First-principles data

Crystal & Space group & System & Method & Average DOS within approximately ±0.4 eV of the Fermi level [states/eV per atom] \\
\hline
Pt$_2$RuTa & No. 123 & W$_{Ta}$ center, 1 in every 8 substituted & r2SCAN+rVV10+SOC & 0.509 \\